First-principles data

* Al$_{13}$Fe$_{3}$ (11$\bar{2}$0) surface (R3c), spin polarization neglected: DFT (r2SCAN) surface energy γ 1.5 J/m2
* As$_{3}$SbSe$_{6}$ (2 0 $\bar{3}$) surface (P2$_{1}$/m): r²SCAN+rVV10 surface energy γ 0.2 J/m2
* NiPd2Te2 (P21/m), (40-1) surface, no spin: DFT (r2SCAN) surface energy γ 0.6 J/m2
* N$_{2}$OZr$_{2}$ (1 1 $\bar{1}$) surface (C2/c): DFT-PBEsol surface energy γ 1.4 J/m2
* B$_{4}$CoW$_{4}$ (3 1 $\bar{1}$) surface (C2/m), spin polarization neglected: DFT (r2SCAN) surface energy γ 3.0 J/m2
* NbRe$_{4}$Ta$_{2}$W$_{2}$ (2 1 9) surface (I4/mmm): DFT (r2SCAN) surface energy γ 3.4 J/m2
* Al$_{2}$GaP$_{3}$ (1 0 0) surface (Cmc2$_{1}$): DFT (r2SCAN) surface energy γ 0.9 J/m2
* As$_{10}$Cs$_{2}$Na$_{2}$P$_{2}$Si$_{11}$Sn (0 0 1) surface (P1): DFT (r2SCAN) surface energy γ 0.2 J/m2
* AlCuLaLi (3 1 1) surface (F$\bar{4}$3m): DFT (r2SCAN) surface energy γ 0.9 J/m2
* Al$_{3}$CaN$_{5}$Si (1 0 0) surface (P2$_{1}$): DFT (r2SCAN) surface energy γ 1.7 J/m2
* Ca$_{3}$CdO$_{8}$ (1 1 1) surface (P2): DFT (r2SCAN) surface energy γ 0.7 J/m2
* MnPd$_{4}$ (2 3 1) surface (I4/m): DFT (r2SCAN) surface energy γ 1.7 J/m2
* Ir6BeGa4Al (P4mm), (001) surface: DFT (r2SCAN) surface energy γ 1.8 J/m2
* Hf$_{2}$Si$_{2}$Zr (2 1 1) surface (P4/mbm): DFT (r2SCAN) surface energy γ 2.0 J/m2
* AsSe$_{3}$Si$_{2}$Zr$_{3}$ (0 0 1) surface (Pmmn): DFT (r2SCAN) surface energy γ 0.1 J/m2
* Cu$_{4}$GaO$_{24}$Ru$_{4}$Ti$_{3}$ (1 0 0) surface (Immm): DFT (r2SCAN) surface energy γ 0.8 J/m2
* Al$_{2}$LiRh (1 1 0) surface (Fm$\bar{3}$m): DFT (r2SCAN) surface energy γ 1.4 J/m2
* S$_{8}$Se$_{8}$TiW$_{7}$ (0001) surface (P3m1): r²SCAN+D4 surface energy γ 0.2 J/m2
* GaGeIr$_{2}$LiMg$_{3}$ (0001) surface (P$\bar{3}$m1): r²SCAN+rVV10 surface energy γ 0.6 J/m2
* TaGa3 (I4/mmm), (110) surface: DFT (r2SCAN) surface energy γ 1.3 J/m2
* Al$_{3}$LaNi$_{2}$ (1 1 0) surface (Cmcm), spin polarization neglected: DFT (r2SCAN) surface energy γ 1.5 J/m2
* GaInS$_{3}$ (10$\bar{1}$1) surface (P31c): r²SCAN+rVV10 (remark: perhaps lowered by a distortion) surface energy γ 0.7 J/m2
* NTa$_{3}$Zn (0 0 1) surface (Cmcm): DFT (r2SCAN) surface energy γ 2.5 J/m2
* GaNTi$_{3}$ (0 0 1) surface (Cmcm): DFT (r2SCAN) surface energy γ 2.2 J/m2